First-principles data

With PBEsol on HSE06 geometries, we obtain for Be on a lattice site in C (carbon) (Fd-3m) (charge 0, spin 1, about Cs symmetry, nucleus: C with 4 C at 1.50 to 1.55 Å, 1.5 Å from the atom with the most spin, mean of 2 alike, the higher in isotropic coupling's size of 2 such) an A_iso(¹³C) of -3.02 MHz, a ¹³C anisotropic hyperfine parameter b (A∥ = a + 2b) of 1.27 MHz and a N↑ − N↓ in the atom's Voronoi cell of 0.015 electrons. Calculations on the complex formed by a substitutional Ga impurity at the Si site and a substitutional Ga impurity at the Si site in 4H-silicon carbide (4H polytype, charge -1, spin 1/2, on the hexagonal site of Si and the hexagonal site of Si, about Cs symmetry, nucleus: C with 4 Si at 1.87 to 1.89 Å, 2.99 Å from the atom with the most spin, mean of 2 alike) with PBEsol on HSE06 geometries yield an A_iso(¹³C) of 1.62 MHz, a ¹³C anisotropic hyperfine parameter b (A∥ = a + 2b) of 2.90 MHz and a N↑ − N↓ in the atom's Voronoi cell of 0.026 electrons.